Task: estimate the r²SCAN result for Sc2SnGe [P21/m].
Answer: reflectance trough wavelength 520 nm and reflectivity at the dip 42 %

Task: estimate the r²SCAN result for Al3Au4Sc2 [Cmce].
Answer: reflectance trough wavelength 470 nm and reflectivity at the dip 44 %

Q: What does r²SCAN give for InZn4Sr5 [P4/mmm]?
A: The reflectance trough wavelength is 740 nm and the reflectivity at the dip is 59 %.

Q: What does r²SCAN give for Ga4Zn3NiCa2 [P-4m2]?
A: The reflectance trough wavelength is 480 nm and the reflectivity at the dip is 52 %.

Task: estimate the r²SCAN result for InCu3Ba4 [Pmm2].
Answer: reflectance trough wavelength 440 nm and reflectivity at the dip 37 %

Task: estimate the r²SCAN result for Ga3Mg2 [P4/mbm].
Answer: reflectance trough wavelength 700 nm and reflectivity at the dip 53 %

Task: estimate the r²SCAN result for La2Pt [Pnma].
Answer: reflectance trough wavelength 390 nm and reflectivity at the dip 32 %

Task: estimate the r²SCAN result for SnZn4Mg5 [P4/mmm].
Answer: reflectance trough wavelength 550 nm and reflectivity at the dip 76 %

Q: What does r²SCAN give for YGa6 [P4/nbm]?
A: The reflectance trough wavelength is 520 nm and the reflectivity at the dip is 63 %.

Task: estimate the r²SCAN result for LaYRhZn [F-43m].
Answer: reflectance trough wavelength 580 nm and reflectivity at the dip 35 %

Q: What does r2SCAN+rVV10 give for Bi2CuY [P4/nmm]?
A: The reflectance trough wavelength is 630 nm and the reflectivity at the dip is 53 %.

Task: estimate the r²SCAN result for Al5FeLa [P4/mmm].
Answer: reflectance trough wavelength 460 nm and reflectivity at the dip 53 %